| crystal | space group | method | interband ε_2 at 0.5 eV | interband ε_2 at 0.75 eV | interband ε_2 at 1 eV | interband ε_2 at 1.25 eV | interband ε_2 at 1.5 eV | interband ε_2 at 2 eV |
|---|---|---|---|---|---|---|---|---|
| V₅Cr₄Co intermetallic | P4/mmm | r²SCAN | 59 | 25 | 21 | 22 | 21 | 30 |